{"compound": "hydroxylated monoclinic HfO2(-111), with 2.3 terminal OH and 2.3 bridging OH per nm²", "system": "band of the symmetric Hf-O stretch of OH bonded to two Hf (mixed with the bend of OH bonded to two Hf; Hf-O stretch of OH bonded to two Hf; 2 modes per cell) at the reacting site after the step O-H* + HfCl4 → O-HfCl3* + HCl, 1.3 nm² cell", "method": "r2SCAN+rVV10", "remark": "the product may have lower forms; less sure, as it couples to atoms that were held", "weight of the assigned motion in the band [%]": 49}
{"compound": "α-cristobalite SiO2(101) surface with 4.9 single silanol groups per nm²", "system": "band of the Hf-Cl stretch of Cl bonded to Hf (mixed with the Hf-O stretch of OH bonded to Hf and Sn; one mode per cell) at the reacting site after the step Sn-O-H* + HfCl4 → Sn-O-HfCl3* + HCl (earlier: SnCl4 binds at O-H and loses Cl as HCl, then H2O replaces the grafted group's Cl with OH, releasing HCl (three times)), A_cell = 1.6 nm²", "method": "r2SCAN+rVV10", "remark": "the product may have lower forms; less sure, as it couples to atoms that were held", "weight of the assigned motion in the band [%]": 51}
{"compound": "Si(100)-(2×1), with one H on each dimer atom", "system": "band of the rock of CH2 bonded to C and Si (mixed with the symmetric Si-O stretch of O bonded to C and Si; 2 modes per cell) at the reacting site after the step Si-H* + Si(nPr)(OMe)3 → Si-Si(nPr)(OMe)2* + MeOH, 1.2 nm² cell", "method": "r2SCAN+rVV10", "remark": "the product may have lower forms", "weight of the assigned motion in the band [%]": 33}
{"compound": "Mo(110) with no preadsorbed species", "system": "band of the rock of CH2 bonded to C and two Mo (mixed with the twist of CH2 bonded to C and two Mo; one mode per cell) at the reacting site after the step Et* → CH2=CH2* + H* (earlier: Et is adsorbed alone), A_cell = 1.1 nm²", "method": "r2SCAN+rVV10", "remark": "the product may have lower forms", "weight of the assigned motion in the band [%]": 68}
{"compound": "(0001) surface of β-Si3N4 bearing 6.0 NH2 and 6.0 NH per square nanometer", "system": "band of the antisymmetric Si-Cl stretch of Cl bonded to Si (one mode per cell) at the reacting site after the step N-H* + SiHCl3 → N-SiHCl2* + HCl, A_cell = 1.5 nm²", "method": "r2SCAN+rVV10", "remark": "the product may have lower forms; less sure, as it couples to atoms that were held", "weight of the assigned motion in the band [%]": 69}
{"compound": "hydroxylated α-Al2O3(0001), with 15.3 bridging OH per nm²", "system": "band of the Si-N stretch of N bonded to two C and Si (one mode per cell) at the reacting site before the step O-H* + O-SiMe2(NMe2)* → (O)2SiMe2* + HNMe2 (earlier: SiMe2(NMe2)2 binds at O-H and loses NMe2 as HNMe2), 1.4 nm² cell", "method": "r2SCAN+rVV10", "remark": "less sure, as it couples to atoms that were held", "weight of the assigned motion in the band [%]": 28}
{"compound": "p(2×2) buckled-dimer reconstruction of clean Ge(100)", "system": "band of the skeletal bend at N bonded to two C, Ge and Hf (mixed with the Ge-N stretch of N bonded to two C, Ge and Hf; skeletal bend at Hf bonded to two Ge and three N; the 2nd highest in wavenumber of 3 such; 3 modes per cell) at the reacting site after the step Hf(NEtMe)4 → Hf(NEtMe)3* + NEtMe*, A_cell = 1.3 nm²", "method": "r2SCAN+rVV10", "remark": "the product may have lower forms", "weight of the assigned motion in the band [%]": 30}
{"compound": "p(2×2)-O on Ru(0001) at a quarter monolayer in hcp hollows", "system": "band of the skeletal bend at N bonded to two C and two Ru (mixed with the rock of CH3 bonded to N; symmetric Ru-N stretch of N bonded to two C and two Ru; the highest in wavenumber of 3 such; one mode per cell) at the reacting site after the step Ti(NMe2)4 → Ti(NMe2)3* + NMe2*, A_cell = 1.0 nm²", "method": "r2SCAN+rVV10", "remark": "the product may have lower forms", "weight of the assigned motion in the band [%]": 49}